DFT results

Calculations on GeMn5 in Cmmm with r2SCAN (remark: the magnetic order is undecided) yield a maximum local moment m_max of 3.72 μ_B, a net magnetization of 0.33 T and a magnitude of the spin polarization at the Fermi level of 2 %. Calculations on the (101) surface plane of Ag2GeMgO4 in I-4 with r2SCAN (remark: may be polar) yield a specific surface energy of 0.9 J/m2. Calculations on the (111) surface plane of InO4V-V with r2SCAN yield a specific surface energy of 0.8 J/m2. Calculations on tetragonal Mn2B in I4/mcm with r2SCAN yield an incompressibility of 219 GPa. Calculations on AlMnTa in Imma with r2SCAN yield a modulus of rigidity (G) of 128 GPa and a modulus of elasticity of 298 GPa. With r2SCAN, we obtain for CdP2Sn chalcopyrite a net spin moment of 0.0 Bohr magnetons per atom. With r2SCAN+DMFT at 600 K with a fixed double counting, paramagnetic, we obtain for Al4Fe5Mn in Pmmm a paramagnetic DMFT band gap of 0.0 eV, a largest unscreened (instantaneous) local moment along one axis within DMFT of 2.91 μ_B and a long-time local moment from DMFT of 2.31 μ_B. Calculations on Hf4NbSn3 in P-31m with r2SCAN yield an enthalpy of formation of -0.4 eV per atom.